DFT results

According to r²SCAN, the (010) surface of AsTeS2 (space group P1) has a surface energy of 0.04 J/m2.

At the r²SCAN level, the (001) facet of lanthanum palladium aluminum germanide La₂PdAl₄Ge₂ (space group I4/mmm, No. 139) shows a surface energy of 0.75 J/m2.

At the r2SCAN+rVV10 level, the (001) facet of Pb₂CdTeO₆ (space group C2/c, No. 15) shows a surface energy of 0.98 J/m2.

According to r²SCAN, the (011̄) facet of Be₈Cd₈Ge₁₆BiP₃₁ (space group P1, No. 1) has a surface energy of 0.86 J/m2.

According to r²SCAN, the (010) facet of monoclinic Mo₄O₁₁ has a surface energy of 0.71 J/m2.

At the r²SCAN level, the (100) facet of Ca₃NCl₃ (space group I4₁32, No. 214) shows a surface energy of 0.36 J/m2.

At the r2SCAN+rVV10 level, the (112̄0) facet of LiNbO3-type PbZnO₃ shows a surface energy of 1.36 J/m2.

According to r²SCAN, the (021) facet of intermetallic ZrMoMn (space group Cmcm, No. 63) has a surface energy of 2.30 J/m2.

At the r2SCAN+rVV10 level, the (101̄2) facet of strontium zinc antimonide SrZn₂Sb₂ (space group P3̄m1, No. 164) shows a surface energy of 0.60 J/m2.

According to r²SCAN, the (211) facet of intermetallic BaHg (space group Pm3̄m, No. 221) has a surface energy of 0.50 J/m2.

According to r²SCAN, the (11-21) surface of ThNi2Al3 (space group P6/mmm) (no spin) has a surface energy of 1.74 J/m2.

At the r2SCAN+rVV10 level, the (0001) facet of Na₂TiTeO₆ (space group R3, No. 146) shows a surface energy of 0.53 J/m2.

At the r²SCAN level, the (110) facet of intermetallic Pt₂ZnAl (space group Fm3̄m, No. 225) shows a surface energy of 1.11 J/m2.

According to r²SCAN, the (3̄14) facet of magnesium mercury beryllium sulfide Mg₈Hg₃BeS₁₂ (space group P1, No. 1) has a surface energy of 0.53 J/m2.

According to r²SCAN, the (103) facet of yttrium hafnium nitride Y₂HfN₃ (space group Immm, No. 71) has a surface energy of 1.31 J/m2.

According to r²SCAN, the (010) facet of intermetallic HfAl (space group Pnma, No. 62) has a surface energy of 1.87 J/m2.

According to r²SCAN, the (101) facet of platinum tungsten sulfide Pt₃₁WS₃₂ (space group Imm2, No. 44) has a surface energy of 1.09 J/m2.

At the r²SCAN level, the (112) surface of Ta4NiAl (space group P4/nbm) (no spin) shows a surface energy of 2.74 J/m2.

According to r²SCAN, the (111) facet of intermetallic Ca₂Pt₂Ga (space group C2/c, No. 15) has a surface energy of 1.07 J/m2.

At the r²SCAN level, the (011̄2) facet of intermetallic LaMg₂Ni₉ (space group R3̄m, No. 166) shows a surface energy of 1.82 J/m2.

According to r2SCAN+rVV10, the (111) facet of half-Heusler ZrPdSn has a surface energy of 1.95 J/m2.

At the r²SCAN level, the (100) surface of Ru4Al3B2 (space group P4/mmm) shows a surface energy of 2.26 J/m2.

According to r2SCAN+rVV10, the (211) facet of diamond-cubic Ge has a surface energy of 1.39 J/m2. When Ge (Fd-3m) is measured, the surface energy is 1.06 J/m² ({111} implied).

According to r²SCAN, the (100) facet of lanthanum scandium gallium oxide La₂ScGaO₆ (space group P2₁/c, No. 14) has a surface energy of 1.31 J/m2.